{"compound": "EtCpH adsorbed on Co/Si-terminated CoSi2(110)", "system": "EtCpH: 1-ethylcyclopentadiene", "method": "rev-vdW-DF2", "remark": "this method missed its lab check", "E_ads (negative if bound) [eV]": -1.60, "formation energy (reference species: CH4(g), H2(g)) [eV]": 5.50}
{"compound": "bare W(110) vs. a-SiO2 (4.1 OH/nm²)", "system": "initial uptake of trimethylaluminium after the inhibitor (dimethylamino)trimethylsilane (100 Pa; a full layer wherever it stays), precursor at 10 Pa", "method": "transition-state theory on r2SCAN+rVV10 (no better than guessing on published processes)", "remark": "this method missed its lab check on sticking probabilities; first steps on ideal surfaces, not a film's selectivity; one patch of a glass that a learned potential made; the limits are for a further step that takes 1 s or no time; the slab has a lower form; this approach missed its lab check on selectivity; uptake on SiO2 is rough; uptake on W(110) is rough", "minimum log10 ratio of the uptake rate on W(110) to that on SiO2 at 250 °C": 9.2, "maximum log10 ratio of uptake rates, W(110) over SiO2, at 250 °C (upper bound)": 12.2}
{"compound": "InGaZnO4 (amorphous, low density, 5.53 g/cm³)", "system": "O atom (bonded to 1 In, 1 Ga and 1 Zn; 3.10 Å from the defect) at an O vacancy (charge 0; the missing O was bonded to 2 In and 2 Ga; nearest metals Ga at 1.7 Å, In at 1.8 Å, In at 2.4 Å, Ga at 2.5 Å and In at 3.3 Å)", "method": "HSE06 on r2SCAN geometries", "remark": "such values missed their lab check; a learned potential made the glass", "¹⁷O quadrupolar coupling constant C_Q [MHz]": -5.02}
{"compound": "gas-phase ion-pair dissociation e⁻ + WFCl2 → WFCl⁺ + Cl⁻ + e⁻", "method": "B2GP-PLYP-D3(BJ)//ωB97X-D3(BJ)", "remark": "not checked against measurements", "thermochemical threshold at 0 K [eV]": 8.97}
{"compound": "detachment of C2H4 from surface-bound Ru(C2H4), with both C2H4 and Ru staying adsorbed, on Ru(10-15)", "method": "harmonic transition-state theory on r2SCAN+rVV10//rev-vdW-DF2", "remark": "the same calculation in rev-vdW-DF2 missed its lab check on barriers; no saddle was found on the path", "log10 of the forward rate constant in s⁻¹ at 200 °C": 10.2, "log10 of the forward rate constant in s⁻¹ at 300 °C": 10.8, "log10 of the forward rate constant in s⁻¹ at 400 °C": 11.2, "log10 of the reverse rate constant in s⁻¹ at 300 °C, per site at unit coverages": 10.8}
{"compound": "a-Si3N4 slab terminated by NH2 (4.3 nm⁻²) and NH (4.3 nm⁻²)", "system": "reaction C6H5S* + H2 → PhSH + H* at a full inhibitor layer of benzenethiol (bound by PhSH + NH2* → C6H5S* + NH3; 3.4 per nm²), 1.16 nm² cell, gas at 10 Pa", "method": "transition-state theory on HSE06-D3(BJ)//r2SCAN+rVV10", "remark": "r2SCAN+rVV10 missed its lab check on layers' densities and losses; its edge-sharing tetrahedra may be unusually reactive; one patch of a glass that a learned potential made; the slab has a lower form", "activation energy for reaction out of the adsorbed state from the Arrhenius equation at 250 °C [eV]": 2.23, "log10 of the forward rate constant from the adsorbed state (s⁻¹) at 250 °C": -11.0, "base-10 logarithm of the reverse rate coefficient in s⁻¹ at 250 °C": -5.3, "−kB d ln k_des/d(1/T) of the gaseous product at 250 °C [eV]": 0.75, "log10[k_des(product) (s⁻¹)] at 250 °C": 9.6, "log10 of the reaction probability at 250 °C": -23.7}
{"compound": "a free-standing (001) film of 6 cation layers cut from anatase (I41/amd) TiO2", "system": "at -2% biaxial strain, bare", "method": "LDA on r2SCAN+rVV10 geometries", "remark": "not checked against measurements", "E_surf (mean of both faces, relative to the equally strained crystal) [J m⁻²]": 1.26, "absolute electrostatic potential energy difference between the vacuum regions on either side of the slab [eV]": 0.00}
{"compound": "reaction Ti(N(CH3)2)2N* + H* → Ti(N(CH3)2)N* + HN(CH3)2* on N/Ti-terminated TiN(100)", "method": "harmonic transition-state theory on r2SCAN+rVV10//rev-vdW-DF2", "remark": "the same calculation in rev-vdW-DF2 missed its lab check on barriers; the saddle is only one stage's, and another may be higher; DFT didn't follow the whole path", "log10 of the forward rate constant in s⁻¹ at 200 °C, per site at unit coverages": -6.6, "log10 of the forward rate constant in s⁻¹ at 300 °C, per site at unit coverages": -3.1, "log10 of the forward rate constant in s⁻¹ at 400 °C, per site at unit coverages": -0.6, "log10 of the reverse rate constant in s⁻¹ at 300 °C, per site at unit coverages": 7.7}